cubic perovskite cesium magnesium fluoride, uniaxial [111] strain of +3%
functional: DFT (PBEsol)
conduction-band effective mass: 0.43 m0

Mn6IrCoN2 (Fm-3m)
functional: SevenNet-l3i5 (machine-learned potential)
lowest Γ-point phonon frequency excluding acoustic modes (imaginary reported as negative): -65.34 cm-1

Sr4CuCoN4 (C2/m), +0.5% biaxial strain in the (001) plane
functional: DFT (PBEsol)
mean atomic volume: 17.7 Å³/atom

calcium indium oxide (Ca₂In₂O₅) (C2/c)
functional: DFT (LDA)
heat of formation: -2.46 eV atom⁻¹

hafnium titanium vanadium nitride (Hf₂Ti₂VN₅) (R-3m)
functional: PET-OMAD-S (machine-learned potential)
mean atomic volume: 10.0 Å³/atom

Ti₂SnCN₂ (P3m1)
functional: MACE-MPA-0 (machine-learned potential)
heat of formation: -0.59 eV atom⁻¹

ordered AlSe₀.₇₅S₀.₂₅ (P3m1), uniaxial [11-20] strain of +1%
functional: PBE+D3
calculated band gap Eg: 1.11 eV

BaSrSn (Imm2)
functional: DFT (PBE)
calculated band gap Eg: 0.00 eV

PbSnSeTe (P4/mmm)
functional: PET-OMat-S (machine-learned potential)
mean atomic volume: 31.8 Å³/atom

ordered ZnS₀.₆Se₀.₄ (R3m)
functional: DFT (LDA)
calculated direct band gap: 1.451 eV

B2 TiCo (Pm-3m)
functional: DFT (PBE)
theoretical density: 6.695 g/cm3
average nearest-neighbor distance: 2.582 angstrom
unit cell dimension a: 2.981 angstrom
Co-site bond length averaged over the 8 nearest neighbours: 2.582 angstrom
lab value: a = 2.996 Å (CsCl type (B2))

Al₄TeSe₂S (R3m)
functional: PET-MAD-S 1.6+D3(BJ) (machine-learned potential)
heat of formation: -0.74 eV atom⁻¹

ordered Ge₀.₇₅Sn₀.₂₅ (P-3m1)
functional: DFT (PBE)
remark: without LO-TO splitting
highest optical phonon frequency at Γ: 259 cm-1

sodium indium sulfide (Na₅InS₄) (P2₁/m)
functional: DFT (PBEsol)
shortest center-to-vertex distance in the In coordination polyhedron: 2.471 angstrom
longest In bond length in the first coordination shell: 2.492 angstrom

In₂GaAlSbAs₃ (Cm), uniaxial [100] strain of -1.5%
functional: PET-OMat-S (machine-learned potential)
E(ε) − E(0): 1.733 meV per atom
uniaxial stress σ (positive in tension): -1.309 GPa

ordered AlAs₀.₄Sb₀.₆ (I-4m2)
functional: DFT (PBEsol)
lowest Γ-point phonon frequency excluding acoustic modes (imaginary reported as negative): 52.70 cm-1

Co-Ag-Zn compound CoAgZn₂ (P4/mmm), (001) in-plane biaxial strain of -1%
functional: DFT (PBEsol)
remark: doubtful
N(E) within ~0.2 eV of EF: 0.561 states/eV per atom

gallium aluminum phosphide (Ga₂AlP₃) (I-4m2)
functional: MACE-MPA-0 (machine-learned potential)
ΔE relative to the C222 configuration: -1.153 meV per atom

TaNbP2 (Pmm2)
functional: DFT (PBEsol)
mean atomic volume: 15.5 Å³/atom

half-Heusler titanium cobalt antimonide, (111) in-plane biaxial strain of -1%
functional: revPBE
mean atomic volume: 17.1 Å³/atom

L12 PdPt₃
functional: DFT (r2SCAN)
remark: doubtful
mean Fermi speed: 2.893 10⁵ m/s

Hf3Zr2C5 (R-3m), +2% uniaxial strain along [0001]
functional: PET-OMat-S (machine-learned potential)
mean atomic volume: 12.9 Å³/atom

Co3As4O14 (P-1)
functional: PBE+U
total magnetic moment per atom: 0.14 μ_B/atom

SnGeSi (Imm2), uniaxial [100] strain of +3%
functional: GFN1-xTB (tight binding)
E(ε) − E(0): 5.232 meV per atom
uniaxial stress σ (positive in tension): 2.048 GPa